Computed values

Compound, Symmetry, Method, E_f [eV per atom], measured
TiRh₃Na₃S₈, "R3̄m, #166", DFT (r2SCAN), -1.03, -
GaScCs₂S₄, "Fddd, #70", r²SCAN+rVV10, -1.56, -
Cu₃CoLa₂Ge₄, "P4̄m2, #115", DFT (r2SCAN), -0.54, -
K2LiScCl6, P21/c, r²SCAN+rVV10, -2.40, -
C₁₂H₁₀Cl₂N₆O₈, "P1̄, #2", r²SCAN+rVV10, -0.01, -
YPd4Al8, I4/mmm, DFT (r2SCAN), -0.75, -
Al₇Co₂Mg₃, "C2/c, #15", DFT (r2SCAN), -0.18, -
CaSi₂, "P6₃mc, #186", DFT (r2SCAN), -0.43, CaSi2 (R-3m): formation enthalpy -151 kJ/mol
RbLiSO4, P21/c, DFT (r2SCAN), -2.05, -
CuPt₆Co₅, "Cmmm, #65", DFT (r2SCAN), -0.14, -
TiB, "Pnma, #62", DFT (r2SCAN), -0.89, formation enthalpy -160 kJ/mol (298 K)
FeGdO₄, "I4₁/amd, #141", r²SCAN+U, -2.15, -
UGeCl6, R-3, r²SCAN+U, -1.59, -
CrW₄Ti, "C2/m, #12", DFT (r2SCAN), 0.02, -
Cs2KPmCl6, P21/c, r²SCAN+rVV10, -2.53, -
Cu₂Mg₂Ge, "C2/c, #15", DFT (r2SCAN), -0.14, -
Mg₆Ca₅Sr, "Cmmm, #65", DFT (r2SCAN), -0.07, -
Sc₈As₄PS₃, "R3̄m, #166", DFT (r2SCAN), -1.83, -
AlZnCuBa, "R3m, #160", DFT (r2SCAN), -0.25, -
Ni₂PrGe₂, "I4/mmm, #139", DFT (r2SCAN), -0.70, -
BiAuAs₂, "C2/m, #12", DFT (r2SCAN), -0.01, -
NpSc₂Li₃S₆, "C2/m, #12", DFT (r2SCAN), -1.97, -
RhAgF₄, "Cmmm, #65", DFT (r2SCAN), -1.56, -
AlCoFe₂, "F4̄3m, #216", DFT (r2SCAN), -0.22, -